DFT results

Within PBEsol+DMFT, neutral interstitial Ar in Br6 Ca2 Mn1 (P-31m, trigonal) (27-atom simulation cell) is found to have a largest persistent d-electron local moment in the paramagnet of 4.865 μB and a largest instantaneous d-shell moment m_inst of 4.878 μB.